Compound, Symmetry, Case, Theory, Remark, Result
"hydroxylated (101) surface of α-cristobalite SiO2, 4.9 OH nm⁻², all single silanols", -, "reaction O-VOCl2* + H2O → O-VOCl(OH)* + HCl (co-reactant's ligand exchange; following O-H* + VOCl3 → O-VOCl2* + HCl; the grafted V is bonded to one O of the surface), surface supercell of 1.63 nm²", transition-state theory on ωB97M-V//r²SCAN+rVV10, r2SCAN+rVV10 missed its lab check on barriers; the products lie above the transition state, "log10 of the rate constant of crossing the barrier in s⁻¹ (from the adsorbed state, 300 °C) 6.0; log10 of the rate constant of crossing the barrier in s⁻¹ (from the adsorbed state, 400 °C) 6.8"
the reaction CH3CH2CH2CH3* → CH3CH2CH2CH2* + H* on Ir(111), -, -, rev-vdW-DF2, this method missed its lab check, activation barrier from the adsorbed reactant 0.59 eV; energy of the transition state relative to the gas-phase reactant 0.06 eV
corundum (Al2O3), -, "chlorine-for-oxygen substitution paired with an aluminum-site vacancy, charge -2, atom: O with 3 Al at 1.76 to 1.83 Å, 2.1 Å from the defect", r²SCAN ΔSCF, such values missed their lab check, core-level O 1s binding-energy shift (relative to the perfect crystal) -2.16 eV; initial-state part of the O 1s shift (relative to the perfect crystal) -2.29 eV; final-state (screening) part of the O 1s shift (relative to the perfect crystal) 0.13 eV
bare (0001) β-Si3N4, -, "Cl atom (bonded to Hf) of intact adsorbed HfCl4, adsorption density 0.67 nm⁻²", HSE06 ΔSCF on r²SCAN+rVV10 geometries, "not checked against measurements; the surface is metastable, as it has a lower form; partly dissociated, with a bond stretched by over 18%", core-level Cl 2p3/2 binding-energy shift (relative to Cl bonded to Hf in gaseous HfCl4) -2.39 eV
amorphous In-Ga-Zn-O (In:Ga:Zn = 5:1:3), -, "O atom (bonded to 2 In and 2 Zn; 3.17 Å from the defect) at interstitial H (charge -1; as H on metal; nearest metals Zn at 1.7 Å, In at 1.9 Å, In at 2.9 Å, Zn at 3.1 Å and In at 3.5 Å)", HSE06 on r²SCAN geometries, such values missed their lab check; a learned potential made the glass; usually not the lowest form at this charge; includes a lasting rearrangement of the glass, quadrupole coupling C_Q of ¹⁷O 2.37 MHz
Mo3Al, No. 223, "freestanding (100) thin film (t = 0.43 nm), 3 atomic layers thick, two Al/Mo-terminated surfaces, T = 300 K, current parallel to the more resistive in-plane <100> axis", RPBE on rescaled r²SCAN geometries, not checked against measurements; functionals differ widely on its moments, ballistic conductance per width (Fermi level shifted by -0.2 eV) 5.65 G₀/nm; ballistic conductance per width (Fermi level shifted by -0.1 eV) 4.54 G₀/nm; ballistic conductance per width (Fermi level shifted by +0.1 eV) 4.73 G₀/nm; ballistic conductance per width (Fermi level shifted by +0.2 eV) 3.99 G₀/nm
"H/Si(001)-(2×1), H-covered everywhere but the reaction site", -, "reaction SiHCl3(g) → SiHCl2* + Cl* (dissociative adsorption; SiHCl2 goes to the Sn atom and Cl to the Si atom) at the two atoms of one dimer (bare Si and bare Sn), surface supercell of 2.36 nm²", rev-vdW-DF2//r²SCAN+rVV10, r2SCAN+rVV10 missed its lab check on barriers, activation barrier (from the adsorbed state) 0.48 eV; transition-state energy (relative to the separated reactants) 0.09 eV; reverse barrier 1.73 eV; overall barrier (largest rise from any state to a later one) 0.48 eV
the gas-phase dissociative electron attachment e⁻ + Ru(CO) → Ru⁻ + CO, -, -, CCSD(T)//ωB97X-D3(BJ), not checked against measurements; an atom's spin-orbit lowering may be too small, thermochemical threshold energy at 0 K 0.89 eV